Crystal  Case  Method  Remark  ¹¹⁵In NQCC (C_Q) [MHz]
non-crystalline InGaZnO4  In atom (bonded to 5 O; to 6 O without the defect; 2.35 Å from the defect) at an O vacancy (charge +2; the missing O was bonded to 2 In and 2 Zn; nearest metals Zn at 2.1 Å, In at 2.3 Å, In at 2.4 Å, Zn at 2.6 Å and Ga at 3.2 Å)  LAK on r²SCAN geometries  such values missed their lab check, which had only other elements; a learned potential made the glass  208